ordered ScAs₀.₇₅P₀.₂₅ [Pm3̄m, cubic] | PET-OMat-S (machine-learned potential) | enthalpy of formation: -1.39 eV/atom
PbMgSeTe [P4mm, tetragonal] | PET-OMat-S (machine-learned potential) | enthalpy of formation: -0.65 eV/atom
Hg2ZnTe3 [I4/mmm] | r2SCAN | enthalpy of formation: -0.10 eV/atom
Pt₂FePd [Imm2, orthorhombic] | HSE06 (remark: doubtful: it includes the strain energy of another functional's geometry) | enthalpy of formation: -0.27 eV/atom
AuCu₂Al [P4/mmm, tetragonal] | HSE06 (remark: doubtful: it includes the strain energy of another functional's geometry) | enthalpy of formation: -0.25 eV/atom
Ba₂SnTiO₆ [Fm3̄m, cubic] | PBEsol | enthalpy of formation: -2.75 eV/atom
HfCuGa [P6̄2m, hexagonal] | HSE06 | enthalpy of formation: -0.41 eV/atom
GaSiTe₃ [C2/m, monoclinic] | r2SCAN (remark: doubtful: it includes the strain energy of another functional's geometry) | enthalpy of formation: -0.19 eV/atom
NbCr₃CN₃ [P3m1, trigonal] | HSE06 (remark: doubtful: it includes the strain energy of another functional's geometry) | enthalpy of formation: -0.04 eV/atom
ZrIrGa₅ [P4/mmm, tetragonal] | PBEsol | enthalpy of formation: -0.51 eV/atom
Al₂HfVN₄ [R3m, rhombohedral] | RPA@r2SCAN (remark: doubtful: it includes the strain energy of another functional's geometry) | enthalpy of formation: -1.34 eV/atom
ordered Sr₀.₅Ca₀.₅HfO₃ [P4/mmm, tetragonal] | r2SCAN | enthalpy of formation: -3.65 eV/atom
HgZn₅S₄Te₂ [R3, rhombohedral] | LDA | enthalpy of formation: -0.61 eV/atom
Sc₂S₂Se [Immm, orthorhombic] | SCAN+rVV10 | enthalpy of formation: -2.14 eV/atom
H₄MnBi₃NS₆ [R3, rhombohedral] | HSE06 | enthalpy of formation: -0.41 eV/atom
Ba₂Au₆AlTl₅ [Pm, monoclinic] | HSE06 (remark: doubtful: it includes the strain energy of another functional's geometry) | enthalpy of formation: -0.37 eV/atom